Computed values

formula, symmetry, method, DOS near EF (about ±0.2 eV) [states/eV per atom], average Fermi velocity [10⁵ m/s]
Ti2Ru, I4/mmm, rev-vdW-DF2, 1.000, 3.094